DFT results

At the the study of a defect (r²SCAN, against HSE06's band edges) level, As$_{S}$ in Be$_2$MgS$_3$ (Cc) shows an E$_{form}$ (mid-gap Fermi level, growth conditions favoring the defect) of 1.23 eV. At the the study of a defect (r²SCAN, against HSE06's band edges, with one trapped carrier's self-interaction removed) level, interstitial Na in ZrW2O8 (P213) shows an E$_{form}$ (mid-gap Fermi level, growth conditions favoring the defect) of -0.18 eV and a midgap interstitial formation energy E$_{form}$ relative to the elemental phase of -2.87 eV.